At the hybrid DFT (HSE06) level, MgV2O6 [C2/m, No. 12] (remark: doubtful: this method may have relaxed the cell to another structure than the given one) shows a calculated minimum direct band gap of 4.361 eV. According to hybrid DFT (HSE06), ZrFe4Au [F-43m, No. 216] (-1.5% biaxial strain in the (001) plane) has a total magnetic moment per atom of 1.7 μB/atom. According to HSE06+D3(BJ), Cu2Bi2O2SSe [P4mm, No. 99] has a volume of 16 A^3/atom. At the DFT (r2SCAN) level, TaAl2 [P4/mmm, No. 123] shows a density of 6.152 g/cm³, an average distance from each atom to its closest neighbor of 2.761 Å, a length of lattice vector a of 4.792 Å, a lattice parameter c of 2.761 Å and an avg. distance from Al to its 15 NNs of 3.466 Å. According to DFT (r2SCAN), KBaSrO6I [R3, No. 146] has a volume of 18 A^3/atom. At the PET-OMAD-S (machine-learned potential) level, Pt4Al7Sn [P-43m, No. 215] shows a polycrystalline shear wave velocity of 2.087 km s⁻¹ and a Debye temperature from elastic wave velocities of 268.8 K. According to hybrid DFT (HSE06), ordered ZnS0.25Se0.75 [I-42m, No. 121] (+2% uniaxial strain along [001]) has a calculated minimum direct band gap of 2.555 eV. According to hybrid DFT (HSE06), ScGe2NbO6 [Amm2, No. 38] has a calculated minimum direct band gap of 4.029 eV.